[LAK with a full core hole on r2SCAN geometries] In-Ga-Zn oxide (amorphous, 3:2:1 metal atomic ratio), O atom (neighbours Zn at 1.95 Å (which has 5 O), In at 2.02 Å (5 O), In at 2.34 Å (6 O); 1.89 Å from the defect) at an O vacancy (charge +2; the missing O was bonded to 3 In and 1 Ga; nearest metals In at 2.1 Å, In at 2.5 Å, In at 2.5 Å, Ga at 2.8 Å and Ga at 3.7 Å) (remark: such values missed their lab check; a learned potential made the glass): ΔE_onset (O K-edge XAS, relative to the same atom without the defect) = -1.76 eV, centre-of-gravity shift of the O K-edge absorption spectrum with respect to the same atom in the defect-free cell = -0.52 eV
[r2SCAN with half a core hole] amorphous InGaZnO4 (cooled at 270 K/ps), hydroxyl's O at interstitial H (charge +1) (remark: such values missed their lab check; a learned potential made the glass; some sites include a lasting rearrangement of the glass): maximum signed shift among 36 sites of the O K-edge NEXAFS onset from that of the same atom in the defect-free cell = 2.95 eV, standard deviation (1σ) of the O K-edge absorption onset shift over 36 sites = 0.44 eV, chemical shift of the O K-edge NEXAFS onset from the same atom's defect-free value, mean across the 7 sites with 2 In and 1 Zn in the first coordination shell = 1.97 eV, chemical shift of the O K-edge NEXAFS onset from the same atom's defect-free value, mean across the 4 sites with 1 In and 1 Ga in the first coordination shell = 2.21 eV, site-matched ΔE0 of the O K edge onset relative to the pristine host, averaged over 6 sites bonded to 1 In, 1 Ga and 1 Zn = 2.08 eV, chemical shift of the O K-edge NEXAFS onset from the same atom's defect-free value, mean across the 6 sites with 1 In and 2 Zn in the first coordination shell = 2.03 eV